First-principles data

Si2N2O (Cmc21), Zn on Si's site, net spin 2 μB at charge 0 and 1 μB at charge -1, in a metastable form at charge -1 by HISS (remark: such values missed their lab check) → relaxation energy (charge 0, from the geometry of charge -1) 1.02 eV, Huang Rhys factor (charge 0, from the geometry of charge -1) 16, effective phonon energy (charge 0, along the 0/-1 configuration coordinate) 55 meV, relaxation energy (charge -1, from the geometry of charge 0) 1.11 eV, Huang Rhys factor (charge -1, from the geometry of charge 0) 16, effective phonon energy (charge -1, along the 0/-1 configuration coordinate) 61 meV
elemental silicon-I, (Sn$_{Si}$ + V$_{Si}$) complex, total magnetic moment 2 μB for q = 0 and 1 μB for q = -1 by HISS (remark: it has rearranged away from the named sites; the spin is unsure; such values missed their lab check) → relaxation energy (charge 0, from the geometry of charge -1) 0.10 eV, Huang Rhys factor (charge 0, from the geometry of charge -1) 12, effective phonon energy (charge 0, along the 0/-1 configuration coordinate) 8 meV, relaxation energy (charge -1, from the geometry of charge 0) 0.17 eV, Huang Rhys factor (charge -1, from the geometry of charge 0) 16, effective phonon energy (charge -1, along the 0/-1 configuration coordinate) 10 meV
baddeleyite-type hafnium(IV) oxide, Re$_{Hf}$, net magnetization 1 μB (q = -2), 0 μB (q = -3), metastable geometry for q = -2 by HISS (remark: one charge is never the lowest (negative U); such values missed their lab check) → relaxation energy (charge -2, from the geometry of charge -3) 0.98 eV, Huang Rhys factor (charge -2, from the geometry of charge -3) 29, effective phonon energy (charge -2, along the -2/-3 configuration coordinate) 27 meV, relaxation energy (charge -3, from the geometry of charge -2) 0.98 eV, Huang Rhys factor (charge -3, from the geometry of charge -2) 27, effective phonon energy (charge -3, along the -2/-3 configuration coordinate) 30 meV
quartz (silicon(IV) oxide) (P3$_2$21), Pt$_{i}$, net magnetization 1 μB (q = -1), 0 μB (q = -2), metastable geometry for q = -1 by DFT (r2SCAN) (remark: one charge is never the lowest (negative U); such values missed their lab check) → relaxation energy (charge -1, from the geometry of charge -2) 0.91 eV, Huang Rhys factor (charge -1, from the geometry of charge -2) 40, effective phonon energy (charge -1, along the -1/-2 configuration coordinate) 16 meV, relaxation energy (charge -2, from the geometry of charge -1) 1.04 eV, Huang Rhys factor (charge -2, from the geometry of charge -1) 48, effective phonon energy (charge -2, along the -1/-2 configuration coordinate) 16 meV
4H-carborundum, B$_{C}$, quasi-cubic C site, spin moment 1 μB in charge state 0 and 0 μB in charge state -1 by DFT (r2SCAN) (remark: such values missed their lab check) → relaxation energy (charge 0, from the geometry of charge -1) 0.19 eV, Huang Rhys factor (charge 0, from the geometry of charge -1) 2.7, effective phonon energy (charge 0, along the 0/-1 configuration coordinate) 53 meV, relaxation energy (charge -1, from the geometry of charge 0) 0.32 eV, Huang Rhys factor (charge -1, from the geometry of charge 0) 4.3, effective phonon energy (charge -1, along the 0/-1 configuration coordinate) 65 meV
hexagonal gallium mononitride, Mo$_{i}$, net magnetization 0 μB (q = +4), 1 μB (q = +3), metastable geometry for q = +3 by DFT (r2SCAN) (remark: a lower electronic state was found; such values missed their lab check) → relaxation energy (charge +4, from the geometry of charge +3) 0.89 eV, Huang Rhys factor (charge +4, from the geometry of charge +3) 30, effective phonon energy (charge +4, along the +4/+3 configuration coordinate) 26 meV, relaxation energy (charge +3, from the geometry of charge +4) 0.90 eV, Huang Rhys factor (charge +3, from the geometry of charge +4) 33, effective phonon energy (charge +3, along the +4/+3 configuration coordinate) 24 meV
α-aluminum(III) oxide (R$\bar{3}$c), P$_{Al}$, total magnetic moment 0 μB for q = 0 and 1 μB for q = -1 by DFT (r2SCAN) (remark: such values missed their lab check) → relaxation energy (charge 0, from the geometry of charge -1) 2.28 eV, Huang Rhys factor (charge 0, from the geometry of charge -1) 41, effective phonon energy (charge 0, along the 0/-1 configuration coordinate) 50 meV, effective phonon energy (charge -1, along the 0/-1 configuration coordinate) 45 meV, emission width at 0 K (hole capture at charge -1) 0.63 eV
HfSiO4 (I41/amd), P on Si's site, net spin 0 μB at charge -1 and 1 μB at charge -2 by DFT (r2SCAN) (remark: it has rearranged away from the named sites; one charge is never the lowest (negative U); one charge would lose its carrier to a band; such values missed their lab check) → relaxation energy (charge -1, from the geometry of charge -2) 2.28 eV, Huang Rhys factor (charge -1, from the geometry of charge -2) 54, effective phonon energy (charge -1, along the -1/-2 configuration coordinate) 39 meV, effective phonon energy (charge -2, along the -1/-2 configuration coordinate) 37 meV, emission width at 0 K (hole capture at charge -2) 0.62 eV
β-Si3N4 (P63/m), P on Si's site next to interstitial H, net spin 0 μB at charge 0 and 1 μB at charge -1 by DFT (r2SCAN) (remark: it has rearranged away from the named sites; one charge is never the lowest (negative U); from an extrapolated curve; such values missed their lab check) → relaxation energy (charge -1, from the geometry of charge 0) 1.70 eV, Huang Rhys factor (charge -1, from the geometry of charge 0) 43
InGaZnO$_4$ (indium gallium zinc oxide) (P2/m), S$_{O}$, cation-ordered structure, O site coordinated by 2 Ga + 2 Zn, average distance 1.99 Å, total magnetic moment 1 μB for q = +3 and 0 μB for q = +2, metastable configuration for q = +3 by hybrid DFT (HSE06) (remark: one charge is never the lowest (negative U); an unsure charge correction; such values missed their lab check) → relaxation energy (charge +3, from the geometry of charge +2) 0.83 eV, Huang Rhys factor (charge +3, from the geometry of charge +2) 35, effective phonon energy (charge +3, along the +3/+2 configuration coordinate) 18 meV, relaxation energy (charge +2, from the geometry of charge +3) 1.08 eV, Huang Rhys factor (charge +2, from the geometry of charge +3) 47, effective phonon energy (charge +2, along the +3/+2 configuration coordinate) 19 meV
wurtzite ZnO (P63mc), vacancy of Zn, net spin 3 μB at charge +1 and 2 μB at charge 0 by HISS (remark: such values missed their lab check) → relaxation energy (charge +1, from the geometry of charge 0) 0.93 eV, Huang Rhys factor (charge +1, from the geometry of charge 0) 31, effective phonon energy (charge +1, along the +1/0 configuration coordinate) 26 meV, relaxation energy (charge 0, from the geometry of charge +1) 1.08 eV, Huang Rhys factor (charge 0, from the geometry of charge +1) 31, effective phonon energy (charge 0, along the +1/0 configuration coordinate) 31 meV
cubic diindium trioxide, Ni$_{In}$, In sublattice position coordinated by 6 O atoms, mean separation 2.18 Å, total spin magnetization 0 μB (charge state +1), 1 μB (charge state 0) by HISS (remark: a lower electronic state was found; such values missed their lab check) → relaxation energy (charge +1, from the geometry of charge 0) 1.24 eV, Huang Rhys factor (charge +1, from the geometry of charge 0) 27, effective phonon energy (charge +1, along the +1/0 configuration coordinate) 43 meV, relaxation energy (charge 0, from the geometry of charge +1) 1.24 eV, Huang Rhys factor (charge 0, from the geometry of charge +1) 33, effective phonon energy (charge 0, along the +1/0 configuration coordinate) 34 meV
monoclinic ZrO2 (P21/c), interstitial F, net spin 2 μB at charge +1 and 1 μB at charge 0, in a metastable form at charge 0 by HISS (remark: the same atoms are lower as another defect; from an extrapolated curve; such values missed their lab check) → relaxation energy (charge +1, from the geometry of charge 0) 1.57 eV, Huang Rhys factor (charge +1, from the geometry of charge 0) 41
β-gallium sesquioxide (C2/m), (V$_{O}$ + V$_{O}$) complex, 3-fold Ga-coordinated O site (mean distance 1.87 Å) and 3-fold Ga-coordinated O site (mean distance 1.87 Å), total magnetic moment 1 μB for q = +1 and 0 μB for q = 0, metastable configuration for q = +1 by DFT (r2SCAN) (remark: one charge is never the lowest (negative U); such values missed their lab check) → relaxation energy (charge +1, from the geometry of charge 0) 0.92 eV, Huang Rhys factor (charge +1, from the geometry of charge 0) 29, effective phonon energy (charge +1, along the +1/0 configuration coordinate) 24 meV, relaxation energy (charge 0, from the geometry of charge +1) 1.28 eV, Huang Rhys factor (charge 0, from the geometry of charge +1) 35, effective phonon energy (charge 0, along the +1/0 configuration coordinate) 31 meV
germanium-I, Fe$_{Ge}$, net magnetization 2 μB (q = 0), 3 μB (q = -1), metastable geometry for q = -1 by DFT (r2SCAN) (remark: the spin is unsure; may be a broken-symmetry spin state; a lower electronic state was found; depends on the cell's size; such values missed their lab check) → relaxation energy (charge 0, from the geometry of charge -1) 0.06 eV, Huang Rhys factor (charge 0, from the geometry of charge -1) 7.8, effective phonon energy (charge 0, along the 0/-1 configuration coordinate) 8 meV, relaxation energy (charge -1, from the geometry of charge 0) 0.04 eV, Huang Rhys factor (charge -1, from the geometry of charge 0) 4.2, effective phonon energy (charge -1, along the 0/-1 configuration coordinate) 9 meV